Relaxed structures from a DFT study of these cases:
- O on C's site with added H near the interface of nitrided SiO2 on the polar faces of 4H-SiC
- O on C's site near the interface of nitrided SiO2 on the polar faces of 4H-SiC

They can include metastable forms and reference structures, such as a clean host or a free molecule. Learned potentials proposed many of the starting structures, and made any amorphous part.

A periodic cell (C82H4N13O63Si122, charge -1), relaxed in r2SCAN:
284
Lattice="11.0972 0 0 -0.4268 11.089 0 -0.4669 -0.38 26.8402" pbc="T T T"
C 7.994 0.709 0.535
C 2.033 2.067 0.71
C 3.294 7.294 0.695
C 0.214 7.959 0.689
C 10.136 2.948 0.791
C 6.348 6.521 0.755
N 5.017 1.386 0.914
C 1.225 5.067 0.855
N 8.387 8.793 0.879
N 5.417 9.571 0.856
N 2.461 10.258 0.934
N 10.553 10.979 0.891
N 7.107 3.617 0.965
N 4.205 4.293 0.965
N 9.262 5.833 0.998
Si 7.115 10.013 1.25
Si 9.738 1.143 1.303
Si 6.692 1.912 1.347
Si 5.038 7.859 1.278
Si 2.005 8.559 1.33
Si 10.056 9.298 1.298
Si 1.587 0.332 1.359
Si 3.769 2.597 1.357
Si 0.772 3.342 1.421
Si 8.787 4.145 1.431
Si 5.854 4.783 1.438
Si 2.955 5.521 1.425
Si 8.06 7.083 1.4
Si 4.152 10.766 1.355
Si -0.147 6.258 1.466
C 1.592 0.387 3.241
C 9.697 1.143 3.203
C 6.726 1.866 3.233
C 3.728 2.599 3.248
C 5.01 7.777 3.189
C 2.008 8.504 3.221
C 10.139 9.248 3.204
C 7.145 10.036 3.174
C 4.159 10.742 3.237
C 0.759 3.343 3.284
C 8.847 4.098 3.294
C 5.871 4.834 3.299
C 2.897 5.568 3.287
C -0.104 6.294 3.311
C 7.996 7.063 3.271
Si 8.853 10.498 3.841
Si 6.296 0.149 3.869
Si 3.303 0.877 3.884
Si 0.314 1.614 3.88
Si 8.423 2.363 3.888
Si 5.441 3.096 3.897
Si 2.468 3.833 3.909
Si 10.563 4.57 3.924
Si 7.572 5.335 3.923
Si 4.598 6.067 3.904
Si 1.607 6.791 3.903
Si 9.707 7.545 3.904
Si 6.717 8.304 3.854
Si 3.729 9.013 3.853
Si 0.738 9.747 3.868
C 3.739 9.01 5.75
C 8.857 10.493 5.74
C 6.304 0.149 5.762
C 3.312 0.881 5.771
C 0.318 1.619 5.765
C 8.434 2.364 5.777
C 5.451 3.099 5.782
C 2.466 3.836 5.787
C 10.569 4.579 5.799
C 7.577 5.331 5.801
C 4.599 6.064 5.787
C 1.609 6.794 5.786
C 9.711 7.544 5.786
C 6.719 8.289 5.757
C 0.749 9.745 5.757
Si 1.6 0.383 6.386
Si 9.711 1.123 6.394
Si 6.731 1.871 6.413
Si 3.746 2.605 6.411
Si 0.754 3.344 6.411
Si 8.856 4.094 6.415
Si 5.872 4.826 6.425
Si 2.892 5.561 6.412
Si -0.103 6.312 6.417
Si 8.003 7.057 6.418
Si 5.019 7.787 6.404
Si 2.036 8.519 6.397
Si 10.137 9.271 6.399
Si 7.153 10.007 6.395
Si 4.172 10.738 6.388
C 1.607 0.382 8.256
C 9.714 1.122 8.27
C 6.737 1.877 8.297
C 3.755 2.608 8.285
C 0.757 3.347 8.285
C 8.858 4.103 8.285
C 5.873 4.822 8.312
C 2.894 5.553 8.286
C -0.1 6.324 8.294
C 8.011 7.053 8.305
C 5.023 7.776 8.286
C 2.048 8.519 8.275
C 10.14 9.279 8.279
C 7.155 10.001 8.281
C 4.182 10.738 8.267
Si -0.093 -0.091 8.931
Si 8.01 0.635 8.928
Si 5.03 1.373 8.924
Si 2.05 2.094 8.899
Si 10.124 2.855 8.889
Si 1.183 5.09 8.92
Si 9.299 5.82 8.947
Si 6.304 6.547 8.939
Si 3.319 7.264 8.925
Si 0.329 8.062 8.917
Si 8.441 8.783 8.938
Si 5.449 9.496 8.923
Si 2.472 10.255 8.891
Si 7.168 3.604 8.955
Si 4.165 4.329 8.959
C 10.113 2.853 10.736
C -0.086 -0.073 10.825
C 8.006 0.632 10.812
C 5.034 1.368 10.811
C 2.058 2.078 10.755
C 1.164 5.095 10.795
C 6.313 6.535 10.826
C 3.313 7.234 10.816
C 0.347 8.097 10.8
C 8.446 8.789 10.828
C 5.441 9.47 10.813
C 2.487 10.252 10.756
C 7.189 3.614 10.857
C 4.162 4.324 10.868
C 9.315 5.831 10.85
Si 0.738 3.319 11.273
Si 2.088 8.539 11.338
Si 9.719 1.159 11.445
Si 6.737 1.879 11.443
Si 8.019 7.061 11.448
Si 7.137 10.001 11.448
Si 4.178 10.725 11.423
Si 1.64 0.365 11.476
Si 3.729 2.579 11.454
Si 8.937 4.092 11.502
Si 5.884 4.819 11.491
Si 2.833 5.515 11.54
Si -0.074 6.376 11.453
Si 5.014 7.726 11.456
Si 10.148 9.325 11.501
C 0.741 3.157 12.999
O 2.31 8.597 12.974
H 0.596 7.781 13.146
C 9.678 1.185 13.304
C 6.706 1.884 13.31
C 3.752 2.519 13.345
C 0.036 6.863 13.266
C 7.999 7.065 13.316
C 7.076 10.002 13.326
C 4.169 10.668 13.32
C 1.698 0.311 13.357
C 8.979 4.083 13.449
C 5.896 4.821 13.402
C 4.968 7.671 13.366
C 10.029 9.415 13.399
C 2.767 5.381 13.495
Si 3.697 8.935 13.791
Si 6.251 0.152 13.928
Si 3.349 0.804 13.95
Si 8.426 2.372 13.931
Si 2.261 3.509 13.931
Si 7.668 5.333 13.946
Si 0.379 1.534 14.04
Si 5.435 3.104 13.981
Si 9.64 7.714 13.964
Si 6.674 8.257 13.953
Si 8.747 10.608 13.958
Si 4.496 5.931 14.07
Si -0.207 4.055 14.279
Si 1.142 5.912 14.361
Si 0.224 10.322 14.503
C 0.911 2.839 15.34
O 3.292 8.69 15.338
H 6.655 8.258 15.435
O 3.597 0.897 15.596
O 8.358 2.191 15.577
O 7.823 5.452 15.579
O 8.411 10.706 15.592
N 6.244 0.411 15.677
O 4.542 5.692 15.724
N 9.467 7.715 15.7
N 5.319 3.089 15.75
N 0.692 9.269 15.866
N 1.474 6.547 15.969
Si 7.854 0.764 16.192
Si 2.027 8.209 16.207
Si 4.989 1.442 16.265
H 0.988 2.729 16.421
Si 8.88 6.291 16.459
Si 4.966 4.478 16.736
O 10.179 5.339 16.84
Si 10.432 8.673 16.763
Si 0.459 6.111 17.297
O 2.576 8.259 17.729
O 7.849 0.882 17.777
O 3.853 3.906 17.825
O 6.057 5.131 17.769
O 8.116 6.799 17.769
O -0.069 7.573 17.815
O 4.84 1.486 17.888
O 9.733 9.644 17.851
Si 6.789 6.339 18.548
Si 3.924 2.552 18.721
O 1.051 5.526 18.705
O 5.847 7.649 18.714
O 0.154 0.663 18.88
O 2.444 1.934 18.908
Si 2.388 8.786 19.232
O 1.913 10.334 19.157
Si 9.931 10.438 19.234
Si 7.547 0.361 19.257
O 5.937 10.334 19.296
Si 1.655 0.676 19.495
Si 5.434 8.842 19.727
O 8.476 10.774 19.779
O 3.839 8.815 19.94
O 7.367 5.837 19.971
O 7.341 1.695 20.144
Si 0.614 6.347 20.065
O 1.388 7.793 20.056
O 4.532 2.749 20.204
O 10.073 6.22 20.167
O -0.448 9.776 20.576
O 8.853 3.87 20.828
Si 8.738 5.502 20.762
O 1.478 0.757 21.122
O 6.107 8.477 21.146
Si 7.845 2.693 21.32
O 1.14 5.648 21.431
Si 5.056 2.598 21.718
Si 0.185 10.645 21.815
O 6.471 3.38 21.866
O 5.387 1.068 22.166
O 7.576 10.402 22.159
O 8.542 6.062 22.256
O 8.576 1.835 22.491
Si 6.561 9.202 22.498
O 10.504 0.103 22.727
O 3.921 3.128 22.73
O 1.199 9.877 22.826
Si 8.94 0.332 22.98
Si 1.257 5.788 23.026
O 5.3 9.816 23.294
O 2.33 6.918 23.45
O 7.301 8.132 23.41
Si 7.698 6.585 23.503
Si 5.25 0.242 23.551
O 1.784 4.379 23.592
O 6.369 5.677 23.675
O -0.132 6.16 23.748
O 3.685 0.211 23.875
Si 3.15 3.66 24.035
Si 2 10.345 24.164
O 8.606 0.016 24.552
O 4.576 7.311 24.69
O 6.122 0.886 24.78
O 4.173 4.671 24.776
Si 5.271 5.849 24.834
O 8.601 6.549 24.826
Si 2.979 7.521 24.792
O 2.552 9.052 24.937
O 1.476 0.124 25.132
O 2.642 2.515 25.057
Si 10.094 6.066 25.108
O -0.058 2.169 25.201
O 8.267 2.371 25.34
Si 7.593 0.871 25.504
O 9.966 4.477 25.451
Si 1.413 1.65 25.681
Si 9.729 2.918 25.816
O 2.522 6.696 26.12
O -0.301 7.158 26.119
O 6.115 5.854 26.204
H 0.802 4.697 26.605

A periodic cell (C82H4N13O63Si122, charge +3), relaxed in r2SCAN:
284
Lattice="11.0972 0 0 -0.4268 11.089 0 -0.4669 -0.38 26.8402" pbc="T T T"
C 7.989 0.698 0.544
C 2.028 2.057 0.716
C 3.289 7.283 0.697
C 0.212 7.948 0.694
C 10.132 2.936 0.796
C 6.347 6.51 0.756
N 5.009 1.374 0.924
C 1.219 5.055 0.865
N 8.379 8.783 0.888
N 5.41 9.562 0.866
N 2.453 10.246 0.945
N 10.546 10.968 0.9
N 7.099 3.604 0.974
N 4.197 4.281 0.975
N 9.256 5.822 1.011
Si 7.108 10.005 1.241
Si 1.58 0.321 1.35
Si 9.732 1.133 1.297
Si 6.685 1.898 1.341
Si 3.76 2.585 1.35
Si 5.033 7.848 1.268
Si 1.998 8.548 1.325
Si 10.05 9.287 1.288
Si 4.143 10.754 1.349
Si 0.766 3.329 1.418
Si 8.781 4.132 1.422
Si 5.846 4.773 1.428
Si 2.949 5.511 1.419
Si 8.055 7.074 1.395
Si -0.153 6.247 1.462
C 1.582 0.373 3.25
C 9.688 1.129 3.213
C 6.715 1.852 3.241
C 4.999 7.768 3.196
C 1.998 8.492 3.232
C 10.13 9.235 3.212
C 7.135 10.023 3.184
C 4.148 10.728 3.247
C 3.718 2.587 3.257
C 0.75 3.33 3.293
C 8.837 4.084 3.299
C 5.861 4.823 3.303
C 2.887 5.558 3.296
C -0.114 6.283 3.321
C 7.986 7.053 3.28
Si 6.704 8.293 3.844
Si 3.716 9.001 3.846
Si 8.843 10.482 3.831
Si 6.283 0.136 3.86
Si 3.292 0.865 3.873
Si 0.304 1.601 3.869
Si 8.412 2.349 3.874
Si 5.432 3.084 3.883
Si 2.458 3.824 3.899
Si 10.552 4.556 3.911
Si 7.562 5.324 3.907
Si 4.589 6.058 3.89
Si 1.596 6.781 3.895
Si 9.695 7.534 3.893
Si 0.727 9.734 3.858
C 6.285 0.133 5.775
C 3.297 0.868 5.781
C 0.306 1.603 5.775
C 8.419 2.347 5.782
C 5.439 3.087 5.784
C 2.454 3.829 5.797
C 10.555 4.564 5.805
C 7.564 5.319 5.802
C 4.586 6.057 5.792
C 1.593 6.784 5.801
C 9.695 7.531 5.795
C 6.701 8.276 5.77
C 3.717 8.998 5.771
C 0.733 9.73 5.771
C 8.844 10.474 5.754
Si 1.588 0.367 6.368
Si 9.696 1.106 6.371
Si 6.715 1.855 6.391
Si 3.736 2.595 6.386
Si 0.742 3.329 6.387
Si 8.839 4.08 6.387
Si 5.859 4.816 6.397
Si 2.883 5.556 6.394
Si -0.122 6.298 6.393
Si 7.985 7.043 6.395
Si 5 7.777 6.393
Si 2.013 8.508 6.393
Si 10.124 9.252 6.388
Si 7.136 9.993 6.38
Si 4.151 10.725 6.38
C 1.591 0.361 8.267
C 9.697 1.101 8.27
C 6.717 1.858 8.3
C 3.744 2.598 8.283
C 0.744 3.33 8.292
C 8.836 4.086 8.281
C 5.856 4.814 8.306
C 2.884 5.556 8.299
C -0.124 6.302 8.3
C 7.989 7.039 8.312
C 4.997 7.77 8.311
C 2.012 8.508 8.322
C 10.127 9.253 8.311
C 7.135 9.989 8.295
C 4.152 10.724 8.297
Si 10.1 2.834 8.847
Si -0.109 -0.107 8.903
Si 7.994 0.625 8.909
Si 5.011 1.363 8.908
Si 2.047 2.072 8.856
Si 7.139 3.586 8.914
Si 4.155 4.319 8.924
Si 1.172 5.081 8.873
Si 9.272 5.8 8.915
Si 6.28 6.536 8.916
Si 3.292 7.273 8.923
Si 0.299 8.016 8.924
Si 8.415 8.767 8.912
Si 5.43 9.492 8.914
Si 2.444 10.242 8.903
C 2.064 2.054 10.732
C 10.093 2.833 10.714
C -0.101 -0.101 10.833
C 7.995 0.628 10.826
C 5.009 1.36 10.824
C 7.148 3.592 10.83
C 1.173 5.083 10.763
C 6.281 6.535 10.832
C 8.418 8.776 10.831
C 5.422 9.477 10.834
C 2.441 10.237 10.839
C 4.154 4.323 10.858
C 9.279 5.803 10.857
C 3.271 7.269 10.886
C 0.293 8.013 10.91
Si 0.744 3.301 11.129
Si 9.71 1.142 11.409
Si 6.712 1.869 11.427
Si 3.722 2.584 11.434
Si 8.869 4.056 11.424
Si 7.987 7.051 11.409
Si 4.997 7.744 11.443
Si 2.001 8.53 11.368
Si 10.109 9.286 11.435
Si 7.122 10.001 11.431
Si 4.162 10.727 11.426
Si 1.6 0.389 11.455
Si 5.875 4.811 11.463
Si 2.848 5.521 11.466
Si -0.104 6.246 11.459
C 0.774 3.22 12.863
O 2.018 8.723 13.225
C 9.728 1.182 13.325
C 6.69 1.875 13.307
C 7.934 7.071 13.304
C 7.106 10.005 13.34
C 4.144 10.692 13.342
C 3.722 2.565 13.36
C 8.909 4.045 13.373
C 5.922 4.818 13.392
C 2.884 5.439 13.435
C 0.012 6.039 13.434
C 4.912 7.698 13.367
C 10.122 9.357 13.376
C 1.62 0.365 13.493
Si 0.374 1.752 13.893
Si 8.393 2.353 13.939
Si 2.244 3.598 13.884
Si -0.362 4.187 13.894
Si 7.654 5.316 13.943
Si 3.71 8.992 13.866
Si 8.772 10.624 13.949
Si 6.262 0.167 13.96
Si 3.358 0.86 14.017
Si 5.441 3.112 14.007
Si 6.602 8.289 13.966
Si 4.592 5.93 14.077
H 10.303 6.391 14.092
Si 9.323 7.917 14.075
Si 0.704 9.768 14.072
Si 1.558 6.177 14.359
C 0.763 3.213 15.206
H 6.611 8.258 15.446
O 3.369 8.751 15.413
O 3.645 0.934 15.634
O 8.389 2.191 15.573
O 7.896 5.482 15.553
O 8.553 10.752 15.582
N 6.299 0.406 15.696
O 4.559 5.681 15.708
N 9.413 7.825 15.736
N 0.758 9.263 15.73
N 5.368 3.1 15.758
N 1.621 6.605 15.985
Si 7.915 0.762 16.229
Si 5.054 1.461 16.321
H 0.748 3.191 16.295
Si 2.114 8.291 16.317
Si 8.892 6.328 16.497
O 10.268 5.448 16.708
Si -0.612 8.784 16.733
Si 5.007 4.488 16.769
Si 0.52 6.167 17.303
O 6.113 5.175 17.736
O 0.021 7.66 17.707
O 7.901 0.867 17.794
O 3.892 3.918 17.828
O 8.147 6.821 17.795
O 2.619 8.363 17.806
O 9.896 9.787 17.808
O 4.897 1.518 17.922
Si 6.806 6.364 18.598
O 1.079 5.584 18.69
O 5.858 7.668 18.724
Si 3.974 2.582 18.779
O 0.189 0.753 18.949
O 2.493 1.97 18.941
O 1.943 10.392 19.213
Si 7.581 0.35 19.3
Si 2.414 8.852 19.348
O 5.948 10.35 19.293
Si 9.999 10.501 19.277
Si 1.691 0.743 19.583
O 8.498 10.689 19.739
Si 5.469 8.86 19.771
O 7.399 5.827 19.98
O 3.873 8.831 20.011
O 10.096 6.226 20.133
Si 0.633 6.359 20.112
O 1.38 7.819 20.053
O 7.43 1.697 20.157
O 4.604 2.8 20.228
O -0.383 9.82 20.587
O 8.902 3.882 20.842
Si 8.772 5.507 20.793
O 6.189 8.483 21.149
O 1.516 0.801 21.196
Si 7.906 2.7 21.357
O 1.17 5.652 21.445
Si 5.108 2.617 21.762
O 6.531 3.386 21.887
Si 0.228 10.664 21.871
O 5.424 1.076 22.164
O 7.609 10.43 22.156
O 8.575 6.101 22.261
O 8.639 1.845 22.517
Si 6.609 9.219 22.517
O 10.535 0.092 22.765
O 3.96 3.135 22.752
O 1.245 9.863 22.837
Si 8.972 0.336 23.014
Si 1.287 5.784 23.056
O 5.32 9.818 23.273
O 7.347 8.157 23.434
Si 5.269 0.241 23.549
Si 7.721 6.604 23.52
O 2.354 6.923 23.459
O 1.815 4.372 23.597
O 6.389 5.699 23.67
O -0.112 6.148 23.755
O 3.705 0.215 23.867
Si 3.178 3.658 24.059
Si 2.034 10.34 24.185
O 8.617 0.005 24.573
O 4.598 7.312 24.722
O 6.13 0.88 24.785
O 4.199 4.67 24.798
Si 5.296 5.85 24.84
O 8.619 6.543 24.842
Si 3.002 7.521 24.807
O 2.586 9.054 24.965
O 1.496 0.118 25.14
O 2.658 2.514 25.077
Si 10.11 6.055 25.113
O -0.052 2.158 25.205
O 8.268 2.366 25.349
Si 7.596 0.867 25.509
O 9.977 4.47 25.466
Si 1.421 1.646 25.678
Si 9.734 2.91 25.813
O 2.522 6.688 26.126
O -0.287 7.144 26.131
O 6.142 5.843 26.213
H 0.794 4.683 26.615

A periodic cell (C82H4N13O63Si122, charge +1), relaxed in r2SCAN:
284
Lattice="11.0972 0 0 -0.4268 11.089 0 -0.4669 -0.38 26.8402" pbc="T T T"
C 7.993 0.715 0.545
C 2.032 2.074 0.717
C 3.291 7.301 0.703
C 0.212 7.966 0.697
C 10.135 2.954 0.8
C 6.347 6.528 0.762
N 5.012 1.393 0.926
C 1.221 5.074 0.868
N 8.382 8.8 0.891
N 5.412 9.58 0.869
N 2.457 10.265 0.946
N 10.55 10.986 0.901
N 7.103 3.624 0.976
N 4.201 4.3 0.978
N 9.258 5.84 1.012
Si 9.735 1.151 1.307
Si 6.689 1.918 1.349
Si 5.035 7.866 1.279
Si 2 8.566 1.334
Si 10.052 9.305 1.299
Si 7.111 10.022 1.252
Si 1.583 0.34 1.36
Si 3.764 2.603 1.361
Si 0.77 3.347 1.426
Si 8.784 4.151 1.432
Si 5.849 4.791 1.44
Si 2.951 5.528 1.43
Si 8.056 7.091 1.405
Si 4.147 10.773 1.359
Si -0.15 6.265 1.47
C 9.692 1.15 3.214
C 6.719 1.873 3.243
C 5.003 7.785 3.199
C 2.001 8.512 3.233
C 10.133 9.255 3.215
C 7.138 10.043 3.185
C 4.152 10.749 3.249
C 1.586 0.394 3.252
C 3.721 2.607 3.262
C 0.754 3.35 3.296
C 8.841 4.104 3.303
C 5.864 4.841 3.309
C 2.891 5.576 3.3
C -0.11 6.301 3.323
C 7.989 7.071 3.283
Si 8.846 10.505 3.841
Si 6.288 0.157 3.872
Si 3.297 0.885 3.887
Si 0.308 1.621 3.882
Si 8.416 2.369 3.887
Si 5.435 3.103 3.899
Si 2.462 3.842 3.915
Si 10.556 4.576 3.924
Si 7.566 5.342 3.923
Si 4.592 6.075 3.906
Si 1.601 6.8 3.906
Si 9.699 7.553 3.904
Si 6.708 8.312 3.856
Si 3.722 9.02 3.855
Si 0.731 9.755 3.869
C 6.292 0.156 5.777
C 3.303 0.89 5.785
C 0.31 1.626 5.779
C 8.423 2.369 5.785
C 5.441 3.106 5.794
C 2.457 3.847 5.805
C 10.56 4.585 5.809
C 7.568 5.337 5.809
C 4.589 6.073 5.801
C 1.6 6.804 5.801
C 9.7 7.551 5.795
C 6.705 8.296 5.77
C 3.728 9.019 5.765
C 0.74 9.754 5.77
C 8.847 10.5 5.751
Si 1.593 0.391 6.386
Si 9.7 1.131 6.39
Si 6.721 1.877 6.412
Si 3.738 2.614 6.412
Si 0.745 3.351 6.411
Si 8.845 4.098 6.409
Si 5.863 4.833 6.423
Si 2.884 5.575 6.418
Si -0.115 6.318 6.41
Si 7.989 7.063 6.41
Si 5.004 7.796 6.409
Si 2.026 8.529 6.397
Si 10.126 9.277 6.392
Si 7.141 10.015 6.393
Si 4.159 10.747 6.392
C 1.599 0.391 8.273
C 9.702 1.131 8.278
C 6.726 1.883 8.311
C 3.743 2.617 8.302
C 0.746 3.354 8.301
C 8.845 4.104 8.29
C 5.86 4.828 8.322
C 2.883 5.571 8.311
C -0.116 6.329 8.3
C 7.991 7.059 8.307
C 5 7.786 8.312
C 2.031 8.533 8.298
C 10.127 9.285 8.287
C 7.142 10.01 8.293
C 4.166 10.746 8.291
Si -0.105 -0.082 8.912
Si 8.001 0.644 8.927
Si 5.02 1.383 8.927
Si 2.041 2.106 8.899
Si 10.112 2.861 8.888
Si 1.171 5.1 8.913
Si 9.275 5.821 8.93
Si 6.284 6.553 8.935
Si 3.293 7.286 8.945
Si 0.313 8.064 8.901
Si 8.423 8.785 8.92
Si 5.437 9.506 8.925
Si 2.458 10.264 8.903
Si 7.155 3.61 8.952
Si 4.154 4.34 8.96
C -0.095 -0.072 10.818
C 8.005 0.639 10.829
C 5.025 1.375 10.828
C 2.047 2.095 10.776
C 10.106 2.855 10.753
C 1.151 5.115 10.797
C 9.287 5.831 10.835
C 6.282 6.543 10.831
C 0.319 8.102 10.805
C 8.426 8.787 10.821
C 5.431 9.481 10.829
C 2.467 10.261 10.809
C 7.174 3.618 10.866
C 4.147 4.337 10.882
C 3.268 7.273 10.893
Si 0.726 3.35 11.264
Si 9.72 1.155 11.437
Si 6.732 1.885 11.448
Si -0.105 6.386 11.408
Si 7.991 7.057 11.431
Si 2.014 8.558 11.361
Si 10.12 9.319 11.436
Si 7.133 10.004 11.44
Si 4.178 10.735 11.429
Si 1.614 0.392 11.454
Si 3.73 2.591 11.458
Si 8.918 4.092 11.499
Si 5.872 4.825 11.494
Si 2.818 5.522 11.546
Si 4.998 7.742 11.46
C 0.763 3.206 13.006
O 2.04 8.728 13.162
C 9.737 1.15 13.335
C 6.722 1.872 13.32
H 10.234 5.701 13.339
C -0.196 6.569 13.253
C 7.964 7.066 13.302
C 7.111 9.989 13.332
C 4.165 10.666 13.337
C 1.657 0.298 13.424
C 3.757 2.52 13.36
C 5.891 4.821 13.409
C 4.922 7.678 13.367
C 10.111 9.371 13.352
C 8.972 4.06 13.465
C 2.767 5.397 13.503
Si 3.71 8.956 13.845
Si 6.282 0.148 13.948
Si 0.418 1.628 13.898
Si 2.29 3.534 13.94
Si 9.613 7.698 13.925
Si 8.79 10.569 13.937
Si 3.372 0.821 13.998
Si 8.442 2.355 13.953
Si 5.456 3.102 14.003
Si 7.656 5.328 13.958
Si 6.658 8.253 13.96
Si 0.702 9.728 14.019
Si 4.499 5.923 14.088
Si -0.163 4.024 14.401
Si 1.165 5.931 14.38
C 0.899 2.73 15.348
H 6.631 8.254 15.44
O 3.347 8.693 15.384
O 3.655 0.895 15.622
O 8.407 2.168 15.59
O 7.841 5.488 15.577
O 8.549 10.717 15.573
N 6.306 0.39 15.69
O 4.539 5.676 15.729
N 9.47 7.763 15.653
N 0.755 9.242 15.689
N 5.365 3.085 15.763
N 1.506 6.567 15.97
Si 7.928 0.733 16.208
Si 2.072 8.205 16.247
Si 5.056 1.439 16.301
H 0.978 2.548 16.417
Si 8.878 6.353 16.461
Si -0.627 8.738 16.669
Si 5.002 4.48 16.759
O 10.185 5.405 16.829
Si 0.466 6.159 17.306
O 6.101 5.161 17.75
O 8.107 6.886 17.748
O -0.027 7.657 17.734
O 7.909 0.844 17.781
O 3.895 3.904 17.835
O 2.583 8.312 17.753
O 9.895 9.774 17.752
O 4.888 1.49 17.91
Si 6.802 6.377 18.556
O 1.058 5.583 18.701
O 5.827 7.659 18.725
Si 3.965 2.556 18.752
O 0.159 0.741 18.934
O 2.477 1.956 18.917
O 1.91 10.375 19.149
Si 9.988 10.463 19.22
Si 7.587 0.325 19.272
Si 2.388 8.833 19.271
O 5.937 10.345 19.289
Si 1.671 0.721 19.535
Si 5.436 8.859 19.747
O 8.492 10.646 19.721
O 7.404 5.854 19.952
O 3.84 8.849 19.963
O 7.436 1.669 20.145
Si 0.626 6.37 20.094
O 1.381 7.824 20.054
O 4.576 2.755 20.221
O 10.088 6.246 20.156
O -0.395 9.801 20.556
O 8.888 3.881 20.809
Si 8.761 5.51 20.766
O 1.515 0.775 21.158
O 6.125 8.493 21.15
Si 7.9 2.693 21.323
O 1.16 5.667 21.441
Si 5.099 2.603 21.743
Si 0.214 10.65 21.829
O 6.521 3.376 21.854
O 7.587 10.432 22.147
O 5.424 1.07 22.173
O 8.556 6.061 22.257
O 8.631 1.852 22.501
Si 6.587 9.22 22.503
O 10.52 0.085 22.729
O 3.968 3.136 22.751
O 1.224 9.871 22.831
Si 8.961 0.34 22.99
Si 1.28 5.793 23.044
O 5.323 9.819 23.304
O 7.343 8.15 23.398
Si 7.714 6.597 23.504
O 2.349 6.927 23.462
Si 5.266 0.243 23.559
O 1.814 4.379 23.583
O 6.378 5.701 23.676
O -0.113 6.156 23.759
O 3.699 0.216 23.868
Si 3.177 3.666 24.048
Si 2.017 10.35 24.172
O 8.613 0.02 24.556
O 4.589 7.325 24.72
O 6.126 0.891 24.794
O 4.188 4.683 24.794
Si 5.286 5.862 24.844
O 8.614 6.555 24.828
Si 2.992 7.531 24.807
O 2.567 9.063 24.955
O 1.489 0.134 25.133
O 2.656 2.525 25.069
Si 10.104 6.07 25.114
O -0.051 2.177 25.208
O 8.272 2.376 25.348
Si 7.599 0.877 25.508
O 9.971 4.484 25.468
Si 1.421 1.659 25.681
Si 9.734 2.924 25.82
O 2.521 6.703 26.131
O -0.297 7.163 26.131
O 6.132 5.859 26.215
H 0.799 4.702 26.617
